Crystal  Symmetry  Method  Logarithmic derivative of the magnetic moment with respect to volume  Hydrostatic bulk modulus [GPa]
trigonal BaSrNi2P2  P-3m1, no. 164  r²SCAN  3.81  78.8
tetragonal Ba2ScAg3Sb4  P-4m2, no. 115  r2SCAN+rVV10  -2.13  53.8
orthorhombic CuMnO2F2  Cmmm, no. 65  r2SCAN+U+rVV10  0.09  63.0
hexagonal Mn6GaGe  P-6m2, no. 187  r²SCAN  1.20  63.9
V2Pd13  P-1  r²SCAN  3.44  181
tetragonal FeNi9Ga2  P4/mmm, no. 123  r²SCAN  0.66  205
TaFeIrZn  F-43m  r²SCAN  2.13  201
orthorhombic Ti2Au2Ga  Cmmm, no. 65  r²SCAN  1.55  128
tetragonal Ni3InTe2  I4/mmm, no. 139  r²SCAN  1.89  81.0
CaNbWO6  Pc  r2SCAN+U  0.48  159
tetragonal YZrIn2  P4/mmm, no. 123  r²SCAN  1.15  78.4
tetragonal TiCo2Ni  P4/mmm, no. 123  r²SCAN  1.38  187
monoclinic Sc8Ag2Sn  C2/m, no. 12  r²SCAN  0.17  67.3
CrIr5  Cmmm  r²SCAN  3.03  325
rhombohedral Co3Ga4  R-3m, no. 166  r²SCAN  7.69  141
Ti12GaAl3  Pmmm  r²SCAN  2.58  112